First-principles data

compound & case & functional & remark & Zn 1s binding energy shift without final-state effects, relative to the Zn average in the defect-free film [eV] & Zn 1s binding energy shift in the initial-state approximation, relative to the same atom without the defect [eV] \\
\hline
a-InGaZnO₄ (cooling rate 3 K/ps) & Zn atom (bonded to 4 O; 3.66 Å from the defect) at an O vacancy holding one H (charge +1; as H on metal; the missing O was bonded to 1 Ga and 3 Zn; nearest metals Ga at 1.8 Å, Zn at 1.9 Å, Zn at 2.9 Å, Zn at 3.1 Å and Ga at 3.3 Å) & DFT-r2SCAN & not checked against measurements; a learned potential made the glass; includes a lasting rearrangement of the glass; without the cell's charged background, about 0.2 eV higher per unit of positive charge; with the core hole its sign may differ & -0.25 & -0.01 \\